Simulation summary

Within r2SCAN+rVV10//rev-vdW-DF2, SiCl2OC(CH3)(CHC(CH3)(O)) adsorbed on Ni/Si-terminated NiSi(010) (axes b < a < c) (remark: the same calculation in rev-vdW-DF2 missed its lab check) is found to have a formation energy with respect to gaseous CH4, H2O, SiH4, HCl and H2 of 0.57 eV.